First-principles data

## gas-phase dissociation MoMeCl5 → MoCl5 + CH3
PBE0-D3(BJ)//ωB97X-D3(BJ) results
remark: not checked against measurements
bond dissociation energy at 0 K: 0.40 eV

## splitting of a free MoOClBr molecule into neutral MoOBr and Cl fragments
r2SCAN-D4//ωB97X-D3(BJ) results
remark: not checked against measurements
bond dissociation energy at 0 K: 4.46 eV

## vapor-phase Zr(OH)4 splitting into neutral Zr(OH)3 and OH fragments
PBE0-D3(BJ)//ωB97X-D3(BJ) results
remark: not checked against measurements
bond dissociation energy at 0 K: 5.23 eV

## splitting of a free MoF4 molecule into neutral MoF3 and F fragments
PBE0-D3(BJ)//ωB97X-D3(BJ) results
remark: not checked against measurements
bond dissociation energy at 0 K: 4.44 eV

## the gas-phase dissociation SnF(NH2)3 → SnF(NH2)2 + NH2
B2GP-PLYP-D3(BJ)//ωB97X-D3(BJ) results
remark: not checked against measurements
bond dissociation energy at 0 K: 3.07 eV

## gas-phase dissociation Ru(allyl)(cod) → Ru(cod) + allyl, cod: 1,5-cyclooctadiene
r2SCAN-D4//ωB97X-D3(BJ) results
remark: not checked against measurements
bond dissociation energy at 0 K: 2.74 eV

## Ga–CF3 bond cleavage in gas-phase Ga(CF3)
r2SCAN-D4//ωB97X-D3(BJ) results
remark: not checked against measurements
bond dissociation energy at 0 K: 2.58 eV

## the gas-phase dissociation PFBr2 → PFBr + Br
r2SCAN-D4//ωB97X-D3(BJ) results
remark: not checked against measurements
bond dissociation energy at 0 K: 2.80 eV

## gas-phase dissociation ZrCl3(OEt) → ZrCl3 + OEt
r2SCAN-D4//ωB97X-D3(BJ) results
remark: not checked against measurements; a structure keeps a stray imaginary mode
bond dissociation energy at 0 K: 4.83 eV

## gas-phase dissociation SiMe2(SiMe3) → SiMe2 + SiMe3
ωB97M-V//ωB97X-D3(BJ) results
remark: not checked against measurements
bond dissociation energy at 0 K: 2.26 eV

## the gas-phase dissociation PH2Br → PHBr + H
CCSD(T)//ωB97X-D3(BJ) results
remark: not checked against measurements
bond dissociation energy at 0 K: 3.26 eV

## the gas-phase dissociation Ge(CH2Ph)Cl3 → Ge(CH2Ph)Cl2 + Cl
ωB97M-V//ωB97X-D3(BJ) results
remark: not checked against measurements
bond dissociation energy at 0 K: 3.97 eV

## the gas-phase dissociation SiHMe2Cl → SiMe2Cl + H
B2GP-PLYP-D3(BJ)//ωB97X-D3(BJ) results
remark: not checked against measurements
bond dissociation energy at 0 K: 3.88 eV

## splitting of a free BClI molecule into neutral BCl and I fragments
PBE0-D3(BJ)//ωB97X-D3(BJ) results
remark: not checked against measurements
bond dissociation energy at 0 K: 2.23 eV

## gas-phase dissociation AlMe2(nBu) → AlMe2 + nBu
B2GP-PLYP-D3(BJ)//ωB97X-D3(BJ) results
remark: not checked against measurements
bond dissociation energy at 0 K: 3.28 eV

## splitting of a free CF3O molecule into neutral CF3 and O fragments, parent molecule: trifluoromethoxy radical
B2GP-PLYP-D3(BJ)//ωB97X-D3(BJ) results
remark: not checked against measurements
bond dissociation energy at 0 K: 4.05 eV